Calculated properties

| Formula | Space group | Theory | Remark | Result |
|---|---|---|---|---|
| MoRh₅Ti₆ | Cmmm, no. 65 | r2SCAN | - | magnetic moment 0.00 μB/atom |
| Bi₃Li₃O₁₀Si₂ | Pc, no. 7 | r2SCAN | - | calculated density 6.06 g/cm3; formation energy with respect to competing phases 66 meV atom⁻¹; atomisation energy per atom 4.85 eV atom⁻¹ |
| BiMoO4 | Pnna | r2SCAN | the magnetic order is undecided | highest magnetic moment on any atom 0.48 Bohr magnetons; magnetic polarization J 0.13 T; abs(P(EF)) 80 %; FM stabilisation energy against the most favourable competing order 3 meV per magnetic atom |
| beta-lead(II) oxide | Pbcm, no. 57 | r2SCAN | - | m*_DOS,e 0.85 m_0; density of states effective mass of holes mdh 7.86 m_0; averaged hole mass from the r2SCAN meta-GGA 3.38 m_0; smallest splitting between the lowest and next conduction bands near the conduction band minimum 0.00 eV; minimum directional electron effective mass 0.24 m_0; largest principal value of the conduction-band effective mass tensor 0.44 m_0 |